Q: What does transition-state theory on r²SCAN+rVV10 give for the reaction Ru(EtCp)2 → Ru(EtCp)* + EtCp* (Ru(EtCp)2 = bis(ethylcyclopentadienyl)ruthenium) at a full inhibitor layer of octylphosphonic acid (bound by OctPO3H2 → PC8H18O3* + ½ H2; 5.4 per nm²), less one molecule per cell, on bare (111) face of copper (1.48 nm² cell, gas at 10 Pa) (remark: not checked against measurements; a surface atom is drawn up, over an unknown barrier; an inhibitor lifts off the surface, over an unknown barrier; from a constrained structure, not a true saddle; includes a rearrangement of the surface; the final products' energy is unknown; the inhibitors move aside, over an unknown barrier; the reference layer relaxed to a lower form; with estimated vibrations)?
A: The log10(net TOF / s⁻¹) at 150 °C, without competing reactions is -56.0, the log10(net TOF / s⁻¹) at 250 °C, without competing reactions is -45.4 and the log10(net TOF / s⁻¹) at 350 °C, without competing reactions is -38.2.

Q: What does transition-state theory on r²SCAN+rVV10 give for the reaction AlMe2(OiPr) → AlC4H10O* + CH3* (AlMe2(OiPr) = isopropoxodimethylaluminium) at a full inhibitor layer of aniline (bound by aniline → C6H6N* + ½ H2; 2.7 per nm²) on bare (110) face of tungsten (1.48 nm² cell, gas at 10 Pa) (remark: not checked against measurements; an unconfirmed saddle; the inhibitors move aside, over an unknown barrier; the product can fall back, so it assumes a further step that takes 1 s; the top may be a constrained point on the way into the layer; with estimated vibrations)?
A: The log10(net TOF / s⁻¹) at 150 °C, without competing reactions is -9.6, the log10(net TOF / s⁻¹) at 250 °C, without competing reactions is -10.2 and the log10(net TOF / s⁻¹) at 350 °C, without competing reactions is -11.0.

Q: What does transition-state theory on ωB97M-V//r²SCAN+rVV10 give for the reaction [C7H17NO2Si]H* + Hf(NMe2)4 → [C7H17NO2Si]Hf(NMe2)3* + HNMe2 (Hf(NMe2)4 = tetrakis(dimethylamido)hafnium) at a full inhibitor layer of (3-aminopropyl)triethoxysilane (bound by APTES + H* → SiC7H18NO2* + C2H6O; 1.7 per nm²) on amorphous HfO<sub>2</sub> surface with an OH density of 6.7 nm⁻² (1.19 nm² cell, gas at 10 Pa) (remark: not checked against measurements; one patch of a glass that a learned potential made; with estimated vibrations)?
A: The log10(net TOF / s⁻¹) at 150 °C, without competing reactions is -0.6, the log10(net TOF / s⁻¹) at 250 °C, without competing reactions is -1.1 and the log10(net TOF / s⁻¹) at 350 °C, without competing reactions is -2.1.

Task: estimate the transition-state theory on r²SCAN+rVV10 result for the reaction [C2H5O]* + MoF6 → F* + [C2H5O]MoF5 at a full inhibitor layer of ethanol (bound by EtOH → C2H5O* + ½ H2; 6.7 per nm²) on clean (100)-oriented TiN surface (1.78 nm² cell, gas at 10 Pa) (remark: not checked against measurements; each molecule is taken to wait as the bound ion; from a constrained structure, not a true saddle; its electronic state is in doubt; other bonds change too; the adsorbed precursor is ionized, so this holds only at about one per cell; the top may be a constrained point on the way into the layer; with estimated vibrations).
Answer: log10(net TOF / s⁻¹) at 250 °C, without competing reactions 1.2

Task: estimate the transition-state theory on r²SCAN+rVV10 result for the reaction [C5H14NSi]* + Hf(NMe2)4 → NMe2* + [C5H14NSi]Hf(NMe2)3* (Hf(NMe2)4 = tetrakis(dimethylamido)hafnium) at a full inhibitor layer of (dimethylamino)trimethylsilane (bound by SiMe3(NMe2) → SiC5H14N* + ½ H2; 1.9 per nm²) on bare c-TaN(100) (distorted) (1.54 nm² cell, gas at 10 Pa) (remark: not checked against measurements; an upper limit; from a constrained structure, not a true saddle; its electronic state is in doubt; the final products' energy is unknown; the ideal slab's distortion is peculiar to this cell; the true top may be higher; with estimated vibrations).
Answer: log10(net TOF / s⁻¹) at 150 °C, without competing reactions -29.1, log10(net TOF / s⁻¹) at 250 °C, without competing reactions -25.2 and log10(net TOF / s⁻¹) at 350 °C, without competing reactions -22.5

Q: What does transition-state theory on rev-vdW-DF2//r²SCAN+rVV10 give for the reaction O-[C3H9Si]* + WF6 → O-WF5* + [C3H9Si]F at a full inhibitor layer of (dimethylamino)trimethylsilane (bound by SiMe3(NMe2) + H* → SiC3H9* + C2H7N; 2.7 per nm²) on amorphous Al<sub>2</sub>O<sub>3</sub> surface with an OH density of 7.2 nm⁻² (1.11 nm² cell, gas at 10 Pa) (remark: not checked against measurements; one patch of a glass that a learned potential made; the slab has a lower form; with estimated vibrations)?
A: The log10(net TOF / s⁻¹) at 250 °C, without competing reactions is -10.2, the log10(net TOF / s⁻¹) at 400 °C, without competing reactions is -8.2 and the log10(net TOF / s⁻¹) at 550 °C, without competing reactions is -6.9.

Q: What does transition-state theory on HSE06-D3(BJ)//r²SCAN+rVV10 give for the reaction N-H* + Ru(EtCp)2 → N-Ru(EtCp)* + EtCpH (Ru(EtCp)2 = bis(ethylcyclopentadienyl)ruthenium) at a full inhibitor layer of 1,2-ethanedithiol (bound by ethanedithiol + NH2* → C2H5S2* + NH3; 3.4 per nm²), less one molecule per cell, on amorphous Si3N4 with 4.3 NH2 and 4.3 NH per nm² (1.16 nm² cell, gas at 10 Pa) (remark: not checked against measurements; a lower path may exist; an unconfirmed saddle; its edge-sharing tetrahedra may be unusually reactive; one patch of a glass that a learned potential made; the reference layer relaxed to a lower form; the separated products may be too high; the slab has a lower form; with estimated vibrations)?
A: The log10(net TOF / s⁻¹) at 150 °C, without competing reactions is -26.2, the log10(net TOF / s⁻¹) at 250 °C, without competing reactions is -21.5 and the log10(net TOF / s⁻¹) at 350 °C, without competing reactions is -18.3.

Task: estimate the transition-state theory on HSE06-D3(BJ)//r²SCAN+rVV10 result for the reaction O-H* + HfCl4 → O-HfCl3* + HCl at a full inhibitor layer of benzoic acid (bound by PhCOOH + OH* → C7H5O2* + H2O; 3.4 per nm²) on amorphous SiO<sub>2</sub> surface with an OH density of 4.1 nm⁻² (1.45 nm² cell, gas at 10 Pa) (remark: not checked against measurements; one patch of a glass that a learned potential made; the slab has a lower form; with estimated vibrations).
Answer: log10(net TOF / s⁻¹) at 150 °C, without competing reactions -13.3, log10(net TOF / s⁻¹) at 250 °C, without competing reactions -10.9 and log10(net TOF / s⁻¹) at 350 °C, without competing reactions -9.3

Q: What does transition-state theory on optB88-vdW//r²SCAN+rVV10 give for the reaction [C4H9S]* + Zr(NMe2)4 → NMe2* + [C4H9S]Zr(NMe2)3 (Zr(NMe2)4 = tetrakis(dimethylamido)zirconium) at a full inhibitor layer of butanethiol (bound by BuSH + OH* → C4H9S* + H2O; 3.0 per nm²) on hydroxylated monoclinic ZrO2(-111), with 4.5 bridging OH per nm² (1.33 nm² cell, gas at 10 Pa) (remark: not checked against measurements; no saddle was found; the adsorbed product is only the whole precursor, with a bridging ligand; the products lie above the transition state; with estimated vibrations)?
A: The log10(net TOF / s⁻¹) at 150 °C, without competing reactions is -6.0, the log10(net TOF / s⁻¹) at 250 °C, without competing reactions is -4.2 and the log10(net TOF / s⁻¹) at 350 °C, without competing reactions is -2.9.

Q: What does transition-state theory on ωB97M-V//r²SCAN+rVV10 give for the reaction O-[C5H13O2Si]* + HfCl4 → O-HfCl3* + [C5H13O2Si]Cl at a full inhibitor layer of trimethoxy(propyl)silane (bound by Si(nPr)(OMe)3 + H* → SiC5H13O2* + CH4O; 2.0 per nm²) on OH-terminated a-WO<sub>3</sub> (4.1 OH/nm²) as a model for tungsten native oxide (1.46 nm² cell, gas at 10 Pa) (remark: not checked against measurements; from a constrained structure, not a true saddle; one patch of a glass that a learned potential made; the separated products may be too high; with estimated vibrations)?
A: The log10(net TOF / s⁻¹) at 150 °C, without competing reactions is -16.5, the log10(net TOF / s⁻¹) at 250 °C, without competing reactions is -13.5 and the log10(net TOF / s⁻¹) at 350 °C, without competing reactions is -11.4.

Q: What does transition-state theory on rev-vdW-DF2//r²SCAN+rVV10 give for the reaction Ru(cymene)(chd) → Ru(cymene)* + chd (Ru(cymene)(chd) = (1,3-cyclohexadiene)(p-cymene)ruthenium) on model of the native oxide film on cobalt, wurtzite CoO(0001) with bridging OH at a surface density of 5.7 nm⁻² (1.40 nm² cell, gas at 10 Pa) (remark: this method missed its lab check on sticking probabilities; a higher saddle may lie on the way; a lower path may exist; its electronic state is in doubt; the saddle covers only part of the step; this method nearly closes the oxide's gap; with estimated vibrations)?
A: The log10(net TOF / s⁻¹) at 150 °C, without competing reactions is -11.6, the log10(net TOF / s⁻¹) at 250 °C, without competing reactions is -9.6, the log10(net TOF / s⁻¹) at 350 °C, without competing reactions is -8.2 and the log10(net TOF / s⁻¹) at 450 °C, without competing reactions is -7.2.

Q: What does transition-state theory on rev-vdW-DF2//r²SCAN+rVV10 give for the reaction [C2H5S]* + Mo(CO)6 → [C2H5S]Mo(CO)5* + CO at a full inhibitor layer of diethyl sulfide (bound by Et2S → C2H5S* + C2H5*; 2.6 per nm²) on bare (110) face of molybdenum (1.54 nm² cell, gas at 10 Pa) (remark: not checked against measurements; from a constrained structure, not a true saddle; with estimated vibrations)?
A: The log10(net TOF / s⁻¹) at 150 °C, without competing reactions is -11.0, the log10(net TOF / s⁻¹) at 250 °C, without competing reactions is -9.2 and the log10(net TOF / s⁻¹) at 350 °C, without competing reactions is -8.2.

Task: estimate the transition-state theory on rev-vdW-DF2//r²SCAN+rVV10 result for the reaction Ru(chd)(CO)3 → Ru(CO)3* + chd* (Ru(chd)(CO)3 = tricarbonyl(1,3-cyclohexadiene)ruthenium) on model Ru native oxide: disordered RuO<sub>2</sub> overlayer on Ru(0001), 3.8 OH per nm² (1.57 nm² cell, gas at 10 Pa) (remark: this method missed its lab check on sticking probabilities; a by-product's leaving isn't counted; a lower, reacted state exists; its electronic state is in doubt; one patch of a glass that a learned potential made; the product can fall back, so it assumes a further step that takes 1 s; the saddle may be that of another motion; with estimated vibrations).
Answer: log10(net TOF / s⁻¹) at 150 °C, without competing reactions -13.5, log10(net TOF / s⁻¹) at 250 °C, without competing reactions -12.3, log10(net TOF / s⁻¹) at 350 °C, without competing reactions -12.8 and log10(net TOF / s⁻¹) at 450 °C, without competing reactions -13.3

Q: What does transition-state theory on r²SCAN+rVV10 give for the reaction Hf(OtBu)4 → Hf(OtBu)3* + OtBu* (Hf(OtBu)4 = tetrakis(tert-butoxo)hafnium) on (0001)-oriented Ru with a (2×2) superstructure of hcp-bound O (one O per four surface Ru atoms) (1.76 nm² cell, gas at 10 Pa) (remark: this method missed its lab check on sticking probabilities; includes a rearrangement of the surface; the product can fall back, so it assumes a further step that takes 1 s; the saddle covers only part of the step; the saddle may be that of another motion)?
A: The log10(net TOF / s⁻¹) at 150 °C, without competing reactions is 4.1, the log10(net TOF / s⁻¹) at 250 °C, without competing reactions is 4.0, the log10(net TOF / s⁻¹) at 350 °C, without competing reactions is 4.0 and the log10(net TOF / s⁻¹) at 450 °C, without competing reactions is 3.2.

Q: What does transition-state theory on rev-vdW-DF2//r²SCAN+rVV10 give for the reaction O-H* + Ru(EtCp)2 → O-Ru(EtCp)* + EtCpH (Ru(EtCp)2 = bis(ethylcyclopentadienyl)ruthenium) at a full inhibitor layer of aniline (bound by aniline + OH* → C6H6N* + H2O; 3.3 per nm²), less one molecule per cell, on hydroxylated hexagonal La2O3(0001), with 10.0 OH per nm² (1.20 nm² cell, gas at 10 Pa) (remark: not checked against measurements; other bonds change too; the slab has a lower form; the surface has many forms, and lower ones may exist; with estimated vibrations)?
A: The log10(net TOF / s⁻¹) at 150 °C, without competing reactions is -24.4, the log10(net TOF / s⁻¹) at 250 °C, without competing reactions is -20.1 and the log10(net TOF / s⁻¹) at 350 °C, without competing reactions is -17.1.

Task: estimate the transition-state theory on optB88-vdW//r²SCAN+rVV10 result for the reaction Ru(dmpd)2 → Ru(dmpd)* + dmpd* (Ru(dmpd)2 = bis(2,4-dimethylpentadienyl)ruthenium) on bare Pt(111) (1.07 nm² cell, gas at 10 Pa) (remark: r2SCAN+rVV10 missed its lab check on sticking probabilities; a higher saddle may lie on the way; an unconfirmed saddle; crowded by its periodic images; its electronic state is in doubt; the adsorbed molecule has a nearly broken bond; with estimated vibrations).
Answer: log10(net TOF / s⁻¹) at 150 °C, without competing reactions -2.8, log10(net TOF / s⁻¹) at 250 °C, without competing reactions 0.3, log10(net TOF / s⁻¹) at 350 °C, without competing reactions 2.5 and log10(net TOF / s⁻¹) at 450 °C, without competing reactions 3.7